Simulation summary

| Compound | Method | Remark | Electronic reaction energy [eV] | Reaction free energy with each gas at 1 bar (200 °C) [eV] | Reaction free energy with each gas at 1 bar (300 °C) [eV] | Reaction free energy with each gas at 1 bar (400 °C) [eV] |
|---|---|---|---|---|---|---|
| reaction Ru(PF3)5(g) + 15/2 N2H4(g) → Ru(s) + 15/2 N2(g) + 5 PH3(g) + 15 HF(g) | optB88-vdW//rev-vdW-DF2 | this method missed its lab check, putting depositions too far uphill | 7.49 | -8.47 | -11.23 | -14.02 |